Calculated properties

formula  space group  functional  mean electron effective mass [electron masses]
YIn2GaAl3N7  Cm  optPBE-vdW  0.23
Sc2Te3  R-3  r²SCAN  0.94
Mg3S2Se  Cm  HSE  0.24
Mg2TiGeN4  Pmn21  GGA-PBEsol  1.20